amorphous InGaZnO4 of low density (4.75 g/cm³), Ga atom (bonded to 4 O; 3.88 Å from the defect) at an O vacancy (charge 0; the missing O was bonded to 2 In and 1 Ga; nearest metals Ga at 1.4 Å, In at 1.7 Å, In at 2.3 Å, Ga at 3.3 Å and Zn at 3.8 Å) by r2SCAN (remark: not checked against measurements; a learned potential made the glass; with the core hole its sign may differ) → initial-state Ga 1s core-level shift (CLS) from the mean Ga binding energy in the defect-free film 0.11 eV, initial-state Ga 1s core-level binding energy shift relative to the same atom in the defect-free structure 0.07 eV